Calculated properties

Task: estimate the HSE06 on r²SCAN geometries result for a Ga atom (neighbours O at 1.80, 1.84, 1.84 and 1.85 Å; nearest metal Ga at 2.90 Å; 2.68 Å from the defect) at an O vacancy (charge +2; the missing O was bonded to 3 Ga; nearest metals Ga at 2.1 Å, Ga at 2.3 Å, Ga at 2.7 Å, Ga at 2.7 Å and Ga at 3.8 Å) in non-crystalline In-Ga oxide of metal composition In:Ga = 1:5 (remark: such values missed their lab check; a learned potential made the glass).
Answer: quadrupole coupling C_Q of ⁷¹Ga 21.7 MHz and field-gradient asymmetry η 0.69

Q: What does LC-ωPBE-D3(BJ)/SMD//B3LYP-D4 with no outer waters and a literature proton hydration energy give for [Cu(H$_3$SiO$_4$)$_2$(H$_2$O)$_4$](aq) + e⁻ ⇌ [Cu(H$_3$SiO$_4$)$_2$]⁻(aq) + 4 H$_2$O (ligand, in any protonation state: silicate) (remark: the same calculation in ωB97M-V/SMD missed its lab check; the method's mean absolute error on like measurements is 0.44 V)?
A: The standard reduction potential vs SHE is 0.80 V.

Task: estimate the r²SCAN+rVV10 result for the reaction O-Si(SiCl3)Cl(OH)* + H2O → O-Si(SiCl3)(OH)2* + HCl (co-reactant's ligand exchange; following O-H* + Si2Cl6 → O-Si(SiCl3)Cl2* + HCl and then O-Si(SiCl3)Cl2* + H2O → O-Si(SiCl3)Cl(OH)* + HCl; the grafted Si is bonded to one O of the surface; SiCl3 = trichlorosilyl) on α-cristobalite SiO2(101) with 4.9 single silanols per nm² (1.63 nm² cell) (remark: so low a frequency is only rough).
Answer: lower bound on the transition state's imaginary frequency 98 cm-1

Task: estimate the rev-vdW-DF2 result for Al(CH$_3$)$_3$* on CH$_3$-precovered Ru(10$\bar{1}$5), 7.4 CH$_3$ nm⁻² (1.35 nm² surface supercell) (remark: this method missed its lab check on clean surfaces; a bond is so stretched that an adsorbate may be little more than its pieces; the layer rearranges into a higher form than its reference, and a lower one may exist; an adsorbed state may be short-lived).
Answer: adsorption energy (negative if bound) -1.17 eV

Q: What does rev-vdW-DF2//r²SCAN+rVV10 give for OH* on bixbyite Y$_2$O$_3$(111) fluorinated to 9.3 F per nm² (non-dissociative adsorption, θ = 0.52 nm⁻²) (remark: not checked against measurements; a self-trapped state could be lower; the gap nearly closes, so it's sensitive to the cell and method; one of several forms of this termination; a bond of the surface opens)?
A: The adsorption energy (negative if bound) is -1.83 eV.

Q: What does ωB97M-V//r²SCAN+rVV10 give for the reaction O-H* + TaCl5 → O-TaCl4* + HCl (first ligand exchange) on hydroxylated hexagonal La$_2$O$_3$(0001) with a surface OH concentration of 10.0 × 10¹⁴ cm⁻² (surface cell area 1.20 nm²) (remark: not checked against measurements; other bonds change too)?
A: The adsorption energy before reaction (negative if bound) is -4.36 eV.

Q: What does a mean-field microkinetic model on r²SCAN+rVV10//rev-vdW-DF2 (worse than guessing on published processes) give for Ni$_2$Al$_3$ thermal ALD with alternating Ni(CO)$_4$ and AlH(CH$_3$)$_2$ pulses, Ni(CO)$_4$ first, on Al-terminated Ni$_2$Al$_3$(10$\bar{1}$1) (doses: 10 Pa for 2 s then 100 Pa for 10 s, with 5 s purges) (remark: this model missed its lab check; growth from the precursor alone may be false; the model has no sink for the precursor's carbon, so any that stays limits growth; the cycles deposit an excess of the co-reactant's metal, with solid C favoured; the co-reactant alone keeps depositing its own metal)?
A: The net Al growth per cycle (100 °C) is 9.5 atoms/nm² and the net Ni growth per cycle (100 °C) is 0.057 atoms/nm².

Q: What does r²SCAN+rVV10//rev-vdW-DF2 give for CH$_3$CH(CH$_3$)OH* → CH$_3$CH(CH$_3$)O* + H* on Rh(111) precovered with 6.0 Cl/nm² (1.01 nm² surface supercell) (remark: the same calculation in rev-vdW-DF2 missed its lab check on clean surfaces' barriers; the slab's lower magnetic state isn't used)?
A: The activation barrier from the adsorbed reactant is 1.24 eV and the energy of the transition state less that on the clean surface, both relative to the gas is 0.34 eV.

Task: estimate the DD-PBE0 on HSE06 geometries result for a nickel atom occupying a silicon lattice site in sinoite (Si$_2$N$_2$O) (charge -2, spin 1, about C1 symmetry, nucleus: Si with 1 O at 1.57 Å and 3 N at 1.74 to 1.75 Å, 3.06 Å from the atom with the most spin) (remark: the isotropic part lacks core polarization).
Answer: isotropic ²⁹Si hyperfine coupling a -7.71 MHz and axial ²⁹Si hyperfine coupling b (A∥ = a + 2b) -0.81 MHz

Q: What does r²SCAN+rVV10 give for an Au(001) top electrode / P4mm PbTiO$_3$(001) / SrO-terminated SrRuO$_3$(001) bottom electrode stack under short-circuit conditions (film of 17 cation planes, TiO$_2$-terminated on both sides, cubic SrRuO$_3$ perovskite and fcc gold adopting the film's in-plane lattice, abrupt single-domain model, polarized away from the top interface, planes counted from the interface P points away from) (remark: not checked against measurements; the top electrode is strained by up to 5.7%)?
A: The density of states at the Fermi level in cation plane 1 is 0.019 per eV per cation, the density of states at the Fermi level in cation plane 2 is 0.0069 per eV per cation, the density of states at the Fermi level in cation plane 3 is 0.0019 per eV per cation, the density of states at the Fermi level in cation plane 4 is 0.00039 per eV per cation, the density of states at the Fermi level in cation plane 5 is 0.00012 per eV per cation and the density of states at the Fermi level in cation plane 6 is 3.8e-05 per eV per cation.

Task: estimate the DFT-PBEsol result for the complex formed by an aluminum vacancy defect and a carbon interstitial defect in Al$_5$W (space group P6$_3$22, No. 182) (vacancy at the 2b Wyckoff position of Al) (remark: not checked against measurements).
Answer: formation energy relative to that of C's most stable site (extreme Al-rich limit, where a native defect costs no energy) 1.49 eV, formation energy relative to that of C's most stable site (extreme W-rich limit, where a native defect costs no energy) 1.00 eV and formation energy relative to that of C's most stable site (chemical potentials midway between their two extremes) 1.24 eV

Task: estimate the transition-state theory on rev-vdW-DF2//r²SCAN+rVV10 result for the etch step (*GeH)(*Si)2Si(OH) + HF(g) + HF(g) → (*Si)2SiF(OH) + *GeH2 + HF(g) (HF breaking the Si-Ge dimer bond, with a second HF as the proton's relay) on Si0.5Ge0.5(100), with OH on each dimer's Si and H on its Ge, on alternate sides of the row (at the Si that starts bonded to O at 1.66, Si at 2.35, Si at 2.36 and Ge at 2.47 Å, whose 2.47 Å bond breaks, 1.22 nm² cell) (remark: r2SCAN+rVV10 missed its lab check on barriers; a higher saddle may lie on the way; one random arrangement of the alloy).
Answer: log10 of the rate constant of crossing the barrier in s⁻¹ (from the adsorbed state, 25 °C) -10.0, log10 of the rate constant of crossing the barrier in s⁻¹ (from the adsorbed state, 250 °C) -0.3 and log10 of the rate constant of crossing the barrier in s⁻¹ (from the adsorbed state, 600 °C) 4.9